DFT results

| Compound | Case | Method | Remark | Result |
|---|---|---|---|---|
| amorphous SiO<sub>2</sub> containing 1.4 free OH per nm² | ligand transfer O* + TiF4 → O-TiF3* + F*, which hands F to a top Si atom (originally bonded to 4 O), 1.45 nm² cell | ωB97M-V//r²SCAN+rVV10 | not checked against measurements; one patch of a glass that a learned potential made; the site is in a strained three-membered ring; the surface is metastable, as it has a lower form | adsorption energy before reaction (negative if bound) -0.94 eV; product energy with respect to the separated reactants -1.97 eV |
| Si(100)-(2×1) with one NH<sub>2</sub> and one H per dimer, all NH<sub>2</sub> on the same side of the dimer row | reaction N-H* + Hf(NEtMe)4 → N-Hf(NEtMe)3* + HNEtMe (first ligand exchange), 1.18 nm² cell | rev-vdW-DF2//r²SCAN+rVV10 | not checked against measurements | adsorption energy before reaction (negative if bound) -0.86 eV; reaction energy with both reactants and products at infinite separation -0.64 eV; energy of the separated products relative to the separated reactants, at the best site found -0.80 eV; energy of the adsorbed products relative to the separated reactants, before desorption -0.97 eV; energy of desorption of the gaseous product 0.32 eV |